Crystal	Case	Functional	Remark	Result
AlMe3 adsorbed on Si(111), with one OH on each top Si atom	molecular adsorption, coverage 0.87 nm⁻²	r2SCAN+rVV10	not checked against measurements; an idealized termination; counts from the monomer, though the vapour can be largely dimers	binding energy to the surface (negative if bound) -1.17 eV
GaEt3 adsorbed on bare InP(110)	coverage 0.68 per nm², intact	ωB97M-V//r2SCAN+rVV10	the same calculation in r2SCAN+rVV10 missed its lab check	binding energy to the surface (negative if bound) -1.49 eV
O₂ on unpassivated C54-TiSi₂(001)	molecular adsorption, coverage 0.64 nm⁻²	optB88-vdW	not checked against measurements; the thin slab distorts; the surface is metastable, as it has a lower form; at best metastable, as a reacted form is lower in r2SCAN+rVV10	binding energy to the surface (negative if bound) -3.67 eV
atomic N adsorbed on hydroxylated monoclinic HfO2(-111), with 2.3 terminal OH and 2.3 bridging OH per nm²	at an adsorbate coverage of 0.76 per square nanometre	r2SCAN+rVV10	not checked against measurements; a bond of the surface opens	binding energy to the surface (negative if bound) -1.66 eV; energy of adsorption from half an isolated N₂ molecule 3.13 eV
tBuCOOH adsorbed on α-cristobalite SiO2(101) with 2.4 OSiMe3 and 2.4 OH per nm²	molecular adsorption, coverage 0.61 nm⁻²	rev-vdW-DF2//r2SCAN+rVV10	not checked against measurements; one of several forms of this termination; at best metastable, as a reacted form is lower in r2SCAN+rVV10	binding energy to the surface (negative if bound) -0.65 eV
HCOOH adsorbed on Mo(110) precovered with 2.3 (Cp) per nm²	1.75 nm² cell	RPBE//rev-vdW-DF2	the same calculation in rev-vdW-DF2 missed its lab check on clean surfaces	ΔE_ads (negative for stable adsorption) -0.33 eV
C₂H₄ adsorbed at the (011) face of PtSi with Si termination (axis convention b < a < c)	-	rev-vdW-DF2	this method missed its lab check	ΔE_ads (negative for stable adsorption) -1.80 eV; E_form using CH₄ gas and H₂ gas as references 0.55 eV
H adatom on a bare Ir(111) slab	at an adsorbate coverage of 0.98 per square nanometre	RPA@PBEsol//r2SCAN+rVV10	-	binding energy to the surface (negative if bound) -2.67 eV
CO adsorbed on Rh(111) already carrying 4.0 CHC adsorbates per square nanometre	simulation cell of 1.01 nm² in the surface plane	RPBE//rev-vdW-DF2	the same calculation in rev-vdW-DF2 missed its lab check on clean surfaces; the surface itself rearranges	ΔE_ads (negative for stable adsorption) -1.68 eV; E_ads − E_ads(clean surface), positive if weaker -0.09 eV
TiCl4 adsorbed on Ge(100)-(2×1), with one Cl on each dimer atom	coverage 0.78 per nm², intact	HSE06-D3//r2SCAN+rVV10	not checked against measurements	binding energy to the surface (negative if bound) -0.40 eV
HNMe2 adsorbed on hydroxylated monoclinic ZrO2(-111), with 4.5 bridging OH per nm²	molecular adsorption, coverage 0.75 nm⁻²	HSE06-D3//r2SCAN+rVV10	not checked against measurements	binding energy to the surface (negative if bound) -1.40 eV
AlMe2Cl adsorbed on bare NiO(100)	coverage 0.73 per nm², intact	rev-vdW-DF2//r2SCAN+rVV10	not checked against measurements; no Hubbard U; counts from the monomer, though the vapour can be largely dimers	binding energy to the surface (negative if bound) -2.21 eV
W(110) with adsorbed BH₂Br	-	r2SCAN+rVV10//rev-vdW-DF2	the same calculation in rev-vdW-DF2 missed its lab check	ΔE_ads (negative for stable adsorption) -3.43 eV; formation energy (gas-phase references: BH₃, HBr, H₂) -4.27 eV
HCHO adsorbed on CoSi₂(110) exposing both Co and Si atoms	-	r2SCAN+rVV10//rev-vdW-DF2	the same calculation in rev-vdW-DF2 missed its lab check	ΔE_ads (negative for stable adsorption) -2.18 eV; formation energy (gas-phase references: CH₄, H₂O, H₂) 0.43 eV
trisilylamine adsorbed on bare anatase TiO2(101)	molecular adsorption, coverage 0.86 nm⁻²	rev-vdW-DF2//r2SCAN+rVV10	not checked against measurements; at best metastable, as a reacted form is lower in r2SCAN+rVV10	binding energy to the surface (negative if bound) -0.75 eV
NH₃ on bare beta-Si₃N₄(0001)	molecular adsorption, coverage 0.67 nm⁻²	r2SCAN+rVV10	not checked against measurements; the surface is metastable, as it has a lower form	binding energy to the surface (negative if bound) -2.92 eV
SiH2(NMe2)2 adsorbed on bare NiSi(010), in the setting Pnma, whose b is the shortest axis	molecular adsorption, coverage 0.89 nm⁻²	rev-vdW-DF2	not checked against measurements; may include a relaxation of the slab itself; the thin slab distorts; the surface is metastable, as it has a lower form	binding energy to the surface (negative if bound) -2.11 eV
Ru(acac)3 adsorbed on the clean Co(0001) surface	molecular adsorption, coverage 0.68 nm⁻²	vdW-DF2	the same calculation in r2SCAN+rVV10 missed its lab check	binding energy to the surface (negative if bound) -0.12 eV
methyl alcohol adsorbed on an uncovered ruthenium (0001) surface	molecular adsorption, coverage 0.99 nm⁻²	RPBE	the same calculation in r2SCAN+rVV10 missed its lab check	binding energy to the surface (negative if bound) -0.19 eV
CO₂ on Si-terminated tetragonal MoSi₂(112) with 7.3 preadsorbed O atoms per nm²	simulation cell of 1.24 nm² in the surface plane	r2SCAN+rVV10//rev-vdW-DF2	the same calculation in rev-vdW-DF2 missed its lab check on clean surfaces; the surface itself rearranges; the layer rearranges into a lower form than its reference; the layer has a lower arrangement that the search missed; may include a further rebuilding of the surface	ΔE_ads (negative for stable adsorption) -2.05 eV; E_ads − E_ads(clean surface), positive if weaker -1.13 eV
CH3CH(OH)CH2NCH2 adsorbed on Ni-terminated δ-Ni2Si(100) (axes b < a < c)	-	r2SCAN+rVV10//rev-vdW-DF2	the same calculation in rev-vdW-DF2 missed its lab check	ΔE_ads (negative for stable adsorption) -2.18 eV; ΔE_form (ref. CH₄(g), NH₃(g), H₂O(g), H₂(g)) 3.43 eV
atomic H adsorbed on a free monolayer of MoSe2	coverage 0.66 per nm²	r2SCAN+rVV10	not checked against measurements	binding energy to the surface (negative if bound) -1.06 eV; energy of adsorption from half an isolated H₂ molecule 1.28 eV
HF adsorbed on TiN(111), with a full layer of O in the places of the next N, and H on one O in three	coverage 1.08 per nm², intact	vdW-DF2	not checked against measurements; an idealized termination	binding energy to the surface (negative if bound) -0.56 eV
atomic F adsorbed on bare Ni(100)	coverage 1.04 per nm²	RPBE	the same calculation in r2SCAN+rVV10 missed its lab check	binding energy to the surface (negative if bound) -3.73 eV; energy of adsorption from half an isolated F₂ molecule -2.75 eV